DFT results

Task: estimate the r2SCAN result for Mn2Mg2S3Se (Cm) (uniaxial strain ∥ [001]: +3%).
Answer: me* 1.39 m_0

Task: estimate the HSE06 result for La2NiGaO6 (C2/m) (spins alternating (010) planes).
Answer: largest atomic spin magnetic moment 0.917 Bohr magnetons